DFT results

1. MnWB4 in R-3m, #166: r2SCAN meta-GGA volume 8.5 Å³/atom
2. In2NiGeO6 in P1, #1: r²SCAN+U volume 11.4 Å³/atom
3. InCr2As3 in P-6m2, #187: r²SCAN+rVV10 volume 18.5 Å³/atom
4. SnHfYN3 in P3m1, #156: r²SCAN+rVV10 volume 14.8 Å³/atom
5. Mo2SnO5 in C2/c, #15: r²SCAN+rVV10 volume 13.3 Å³/atom
6. Rh4LaSi4 in I4/m, #87: r2SCAN meta-GGA volume 17.1 Å³/atom
7. Pd2InF7 in P21212: r2SCAN meta-GGA volume 14.1 Å³/atom
8. Sr10Ni5O19 in C2/m: r2SCAN meta-GGA volume 13.0 Å³/atom